Computed values

InRbCs2Cl4 (No. 10) / r2SCAN+rVV10 / b-axis hole effective mass: 2.2 m_e / valence-band hole effective mass at an angle of 13° to a: 3.0 m_e / hole effective mass at 13° from the c* axis: 4.0 m_e
RbNTeO3F4 (P-1) / r2SCAN / effective hole mass 2° away from the [1−10] direction: 5.2 m_e / m_h* (7° from c): 48 m_e
AgBiSe2O8 (No. 82) / r2SCAN / in-plane (ab) hole effective mass: 2.5 m_e / m_h* (∥ c): 27 m_e
C15H17N3O3S (P-1) / r2SCAN+rVV10 / valence-band hole effective mass at an angle of 3° to a: 0.73 m_e / hole effective mass m_h* at 3° from the b* axis: 5.2 m_e
KInTe2 (I4/mcm) / r2SCAN+rVV10 / in-plane (ab) hole effective mass: 0.56 m_e / m_h* (∥ c): 1.2 m_e
VSe2O6 (No. 103) / r2SCAN+U / m_h* (∥ c): 37 m_e
TlKF3 (No. 2) / r2SCAN / m_h* (10° from c): 1.4 m_e / effective hole mass 11° away from the [1−10] direction: 1.5 m_e / effective hole mass 8° away from the [11−1] direction: 2.9 m_e
SrMnO4B (No. 62) / r2SCAN+U / m_h* (∥ c): 1.5 m_e / b-axis hole effective mass: 1.7 m_e / hole effective mass along a: 4.7 m_e
RbAcTa2O7 (P4/mmm) / r2SCAN / in-plane (ab) hole effective mass: 1.6 m_e
Cu2BiRbCl6 (No. 148) / r2SCAN+rVV10 / in-plane (ab) hole effective mass: 14 m_e
MnPbNaO4 (No. 74) / r2SCAN+U / m_h* (∥ c): 1.4 m_e / hole effective mass along a: 2.4 m_e / b-axis hole effective mass: 4.9 m_e
VSrRbS4 (No. 11) / r2SCAN+rVV10 / b-axis hole effective mass: 0.54 m_e / valence-band hole effective mass at an angle of 5° to a: 2.9 m_e / hole effective mass at 5° from the c* axis: 30 m_e